Calculated properties

At the PBE level, Ba2ScTaS6 [R-3] shows an average volume per atom of 24.1 Å³ per atom.
According to PET-OMat-S (machine-learned potential), AlInN2 [P-4m2] has an average volume per atom of 13.1 Å³ per atom.
According to LDA+U, ordered PbZr0.5Ti0.5O3 [P4mm] has an average volume per atom of 13.1 Å³ per atom.
At the LDA level, Au4PbSiP4 [Amm2] shows an average volume per atom of 19.5 Å³ per atom.